Simulation summary

Within PBE0-D3(BJ), the gas-phase reaction GeCl(OH)3 → GeCl(OH)2 + OH is found to have a reactant Ge-O distance to the leaving group of 1.742 Å, a total Wiberg-Mayer bond index to the leaving ligand of 0.82, a relaxed force constant of the breaking bond of 433 N/m, a QTAIM charge of the leaving ligand in the reactant of -0.60 e and an electronic bond dissociation energy without fragment relaxation of 432 kJ/mol. Within PBE0-D3(BJ), the gas-phase reaction GeMe3(OH) → GeMe3 + OH is found to have a reactant Ge-O distance to the leaving group of 1.794 Å, a total Wiberg-Mayer bond index to the leaving ligand of 0.78, a relaxed force constant of the breaking bond of 353 N/m, a QTAIM charge of the leaving ligand in the reactant of -0.67 e and an electronic bond dissociation energy without fragment relaxation of 445 kJ/mol. the gas-phase reaction GeCl3(OCH2CF3) → GeCl3 + OCH2CF3 was studied in PBE0-D3(BJ), where its reactant Ge-O distance to the leaving group equals 1.751 Å, its total Wiberg-Mayer bond index to the leaving ligand equals 0.77, its relaxed force constant of the breaking bond equals 393 N/m, its QTAIM charge of the leaving ligand in the reactant equals -0.61 e and its electronic bond dissociation energy without fragment relaxation equals 354 kJ/mol. the gas-phase reaction GeCl3(dmae) → GeCl3 + dmae (dmae: 2-dimethylaminoethoxo) was studied in PBE0-D3(BJ), where its reactant Ge-O distance to the leaving group equals 1.774 Å, its reactant Ge-N distance to the leaving group equals 2.324 Å, its total Wiberg-Mayer bond index to the leaving ligand equals 1.06, its QTAIM charge of the leaving ligand in the reactant equals -0.45 e and its electronic bond dissociation energy without fragment relaxation equals 412 kJ/mol. the gas-phase reaction Ge(NMe2)2(OH)2 → Ge(NMe2)2(OH) + OH was studied in PBE0-D3(BJ), where its reactant Ge-O distance to the leaving group equals 1.778 Å, its total Wiberg-Mayer bond index to the leaving ligand equals 0.76, its relaxed force constant of the breaking bond equals 364 N/m, its QTAIM charge of the leaving ligand in the reactant equals -0.65 e and its electronic bond dissociation energy without fragment relaxation equals 439 kJ/mol.